First-principles data

Q: What does r2SCAN give for the (10-11) surface of Hf3GaN2 (#194)?
A: The surface energy is 1.92 J/m².

Q: What does r²SCAN+rVV10 give for the (101) surface of Ba3PdAs2 (Pnma)?
A: The surface energy is 0.52 J/m².

Task: estimate the r²SCAN+rVV10 result for the (21-32) surface of Zr5Sb3S (#193).
Answer: surface energy 1.39 J/m²

Q: What does r2SCAN give for the (100) surface of La2Pt4B (P21/m)?
A: The surface energy is 1.07 J/m².

Task: estimate the r2SCAN result for the (131) surface of NbTiYO6 (#14).
Answer: surface energy 1.11 J/m²

Task: estimate the r2SCAN result for the (101) surface of La17LuSc6O36 (P1) (remark: may be polar).
Answer: surface energy 1.15 J/m²

Q: What does r2SCAN give for the (22-1) surface of In5As3Se3 (Cm)?
A: The surface energy is 0.56 J/m².

Task: estimate the PBEsol result for the (10-11) surface of AlNb2C MAX phase (#194).
Answer: surface energy 2.56 J/m²